Computed values

With r²SCAN, we obtain for a Ga atom (bonded to 4 O; 3.30 Å from the defect) at an O vacancy holding two H (charge +2; as one H on metal and a hydroxyl; the missing O was bonded to 2 In and 2 Zn; nearest metals In at 2.1 Å, In at 2.1 Å, Zn at 2.2 Å, Zn at 2.5 Å and Ga at 3.4 Å) in amorphous InGaZnO4 (cooled at 3 K/ps) (remark: such values missed their lab check; a learned potential made the glass) a quadrupole coupling C_Q of ⁷¹Ga of 11.4 MHz and a field-gradient asymmetry η of 0.71.
With RPBE at r2SCAN's lattice, we obtain for the C$_{B}$–H$_{i}$ pair in boron nitride (BN) (#216) (charge -2, C1 but nearly Cs symmetry, local vibrational mode: the 3rd highest of 3, a bend or wag of H across its bond to C) a harmonic wavenumber of 1403 cm-1.
Calculations on a Cl atom (in Cl3Ti; bonded to Ti, and to Zr of the surface; Cl-Ti 2.36 Å, Cl-surface Zr 2.72 Å) of the adsorbed product of the step O-H* + TiCl4 → O-TiCl3* + HCl on hydroxyl-covered monoclinic ZrO$_2$(-111) with a bridging OH density of 4.5 × 10¹⁴ cm⁻² (adsorption density 0.75 nm⁻²) with HSE06 ΔSCF on r2SCAN+rVV10 geometries (remark: not checked against measurements; the product may have lower forms) yield a core-level Cl 2p3/2 binding-energy shift (relative to Cl bonded to Ti in gaseous TiCl4) of -2.10 eV.
Calculations on the reaction Si-N + HCl → Si-Cl + H-N of one molecule with one Si-N bond in amorphous Si$_2$N$_2$O network (one reaction site chosen for its low-lying saddle point, scissile bond 1.72 Å, target Si with a first shell of 1 O and 3 N, leaving N shared by 3 Si at 87° and 122° to the scissile bond) with transition-state theory on r2SCAN+rVV10 (remark: not checked against measurements; a learned potential made the glass; the highest of 2 saddles; the attacked bond doesn't fully break; no tunnelling or back reaction) yield a log10 of the prefactor in s⁻¹ (including the zero-point term, 900 °C) of 13.1.
Calculations on SrZrO$_3$ perovskite with 2 Y on Sr sites and 1 strontium vacancy per 8 f.u. (most favorable arrangement found, cell and ions relaxed, space group Pm, pseudo-cubic axes with a ≤ b ≤ c, monodomain fixed-strain response at 0 K) with r2SCAN+rVV10 with PBEsol's Born charges and ε∞ (remark: not checked against measurements) yield a permittivity between fields of ±1 MV/cm (along a) of 31.7, a polarization induced by 1 MV/cm (along a, in the stiffer sense) of 2.71 μC/cm², an energy density stored at 1 MV/cm (along a, in the stiffer sense) of 1.37 J/cm³, a polarization induced by 1 MV/cm (along a, in the softer sense) of 2.72 μC/cm² and an energy density stored at 1 MV/cm (along a, in the softer sense) of 1.35 J/cm³.
With ωB97X-D3(BJ), we obtain for the gas-phase ligand exchange Ni(CH2CHCH2)Cp + SiH2I2 → NiCpI + SiH2ICH2CHCH2 a transition-state entropy at 298 K and 1 bar (relative to the separated reactants, singlet path, step 1 of 2) of -184.5 J/(mol K) and a zero-point contribution to the transition-state enthalpy (relative to the separated reactants, singlet path, step 1 of 2) of 2.2 kJ/mol.
With PBEsol on HSE06 geometries, we obtain for the Zn$_{Al}$–V$_{Al}$ pair in corundum (alumina) (charge -2, spin 1, about C1 symmetry, nucleus: O with 2 Al at 1.85 to 1.90 Å and 1 Zn at 2.12 Å, 3.25 Å from the atom with the most spin) an isotropic ¹⁷O hyperfine coupling a of -13.1 MHz, an axial ¹⁷O hyperfine coupling b (A∥ = a + 2b) of -42.5 MHz, a quadrupole coupling eQVzz/h of ¹⁷O of -9.47 MHz and a net spin on the atom (in its Voronoi cell) of 0.597 electrons.
Calculations on Ge$_{Mg}$ in magnesium oxide (MgO) (#225) (overall spin moment 1 μB when the defect charge is +1, 0 μB when it is 0) with HSE06 (remark: one charge is never the lowest (negative U); from an extrapolated curve; such barriers missed their lab check, and real ones can be far lower) yield a classical capture barrier from the configuration-coordinate curves (electron capture at charge +1) of 0.26 eV.